Calculated properties

N dangling bond (backed by three Ga) with S in place of the N near the interface of SiO2 on the polar faces of GaN, 1.0 Å deep in GaN, interface 2, N-face (000-1) GaN/SiO$_2$ by r²SCAN (remark: one site in one model; shallow levels aren't counted) => stable charge across the gap of GaN 0.00 e